| Formula | Symmetry | Method | Result |
|---|---|---|---|
| sarcopside-type nickel phosphate | P2_1/c | r2SCAN+U | u_rms(O) along a at 298 K 0.081 angstrom; b-axis RMS displacement of O at 298 K 0.073 angstrom; rms displacement of O along c at 298 K 0.079 angstrom |
| åkermanite-type Sr2CuSi2O7 | - | r2SCAN meta-GGA | rms displacement of O along c at 298 K 0.097 angstrom; 298 K rms displacement ⟨u_⊥c²⟩^(1/2) of oxygen atoms 0.137 angstrom |